Q: What does r2SCAN ΔSCF on r2SCAN+rVV10 geometries give for a surface Hf atom (bonded to 5 O and N, and to O of the adsorbate; 1.2 Å below the adsorbate-free surface's top heavy atom) beside intact adsorbed MeOH on aminated m-HfO2(001) (3.8 μ-NH2 nm⁻², 3.8 μ-OH nm⁻²) (0.95 nm⁻² coverage) (remark: its lab check passed, but had no case like this; the surface is metastable, as it has a lower form; less sure for a transition metal in a compound)?
A: The core-level Hf 4f7/2 binding-energy shift (relative to the substrate's own line) is -0.14 eV, the initial-state part of the Hf 4f7/2 shift (relative to the substrate's own line) is -0.31 eV and the final-state (screening) part of the Hf 4f7/2 shift (relative to the substrate's own line) is 0.17 eV.